DFT results

formula; symmetry; system; theory; remark; result
ordered InAs₀.₂₅P₀.₇₅(110) surface; P-43m, cubic; -; DFT (r2SCAN); -; surface energy per unit area 0.68 J/m²
CaHNaO₄Si; P2₁, monoclinic; -; DFT (r2SCAN); -; calculated energy band gap 5.24 eV
hexagonal Laves phase Ir₂Mg; -; -; DFT-PBEsol; -; total magnetic moment per atom 0.00 μB/atom
CuSn2Sb3; Cc; -; r2SCAN+rVV10; -; "crystal density 5.90 g/cm3; formation energy ΔEcp relative to the most competing phases 39 meV per atom; cohesive energy per atom 3.21 eV per atom; total density of states (TDOS) at EF 0.05 per eV per atom"
Cu₂MgSSiTe₃; Cm, monoclinic; -; DFT (r2SCAN); -; calculated Kane energy at the minimum direct band gap 0.83 eV
CsCuO₂; Cmcm, orthorhombic; -; hybrid DFT (HSE06); -; formation energy from the elements -0.94 eV per atom
F₇LiV₂; C2/c, monoclinic; -; DFT (r2SCAN); -; "phonon mean free path at which the normalized cumulative κL reaches 0.5 (BTE with r2SCAN, T = 300 K) 11.9 nm; Γ_4ph/Γ_total of heat-carrying phonons at room temperature (r2SCAN, BTE) 9.7 %"
Mg₃O₉Ru₂; P-1, triclinic; -; DFT (r2SCAN); -; "maximum local magnetic moment 0.79 Bohr magnetons; μ0M 0.00 T; min(E_non-FM) − EFM -32 meV per magnetic atom"
Ag₂GeTe₄Zn; I-4, tetragonal; -; hybrid DFT (HSE06); -; "calculated smallest valence-to-conduction band separation at the same k-point 0.86 eV; calculated band gap in the presence of spin-orbit coupling 0.64 eV"
ThSc2Co9; R-3m; -; DFT (r2SCAN); -; "crystal density 8.46 g/cm3; formation energy ΔEcp relative to the most competing phases 9 meV per atom; cohesive energy per atom 4.88 eV per atom; total density of states (TDOS) at EF 0.87 per eV per atom"
Hg2ZnTe3; Cc; temperature: 300; DFT-PBEsol; -; "four-phonon scattering fraction for heat-carrying phonons at room temperature (BTE, PBEsol) 32.3 %; phonon mean free path at 50% cumulative lattice thermal conductivity at room temperature (BTE, PBEsol) 124.4 nm"
ThCr2Si2-type Co₂Si₂Sr; I4/mmm, tetragonal; -; DFT (r2SCAN); -; total magnetic moment per atom 0.00 μB/atom
Cu₂Ga₄Li; P4/mmm, tetragonal; -; DFT (r2SCAN); -; formation energy from the elements -0.17 eV per atom
Lu₂O₇V₂(11-1) surface; C2/m, monoclinic; -; DFT (r2SCAN); perhaps lowered by a distortion; surface energy per unit area 1.07 J/m²
wurtzite-derived orthorhombic N₂SnZn; Pna2₁, orthorhombic; -; HSEsol; -; calculated energy band gap 1.43 eV
ordered ZnSe₀.₂₅S₀.₇₅; P-43m, cubic; -; r2SCAN+rVV10; -; total magnetic moment per atom 0.00 μB/atom